First-principles data

crystal	symmetry	functional	a-axis length [Å]	c [Å]	ρ_calc [g/cc]	average distance from each atom to its closest neighbor [Å]
ZnCdMg₄O₆	P-3m1, no. 164	DFT-r2SCAN	3.033	15.02	5.148	2.128